DFT results

rev-vdW-DF2 gives incoming Si atom adsorbed on Rh(211) with 3.7 Si per nm² already on the surface (surface cell area 1.07 nm²) (remark: this method missed its lab check on clean surfaces) a formation energy (against SiH4(g) and H2(g)) of -1.83 eV and a change in adsorption energy from the clean surface (positive if weaker) of 0.63 eV.